Compound  Symmetry  Functional  Result
PbZn31O16S16  C2, No. 5  r2SCANh  calculated band gap 2.0 eV
ZrFeSb(2 1 0) surface  F-43m, No. 216  r²SCAN  surface energy 1.6 J/m2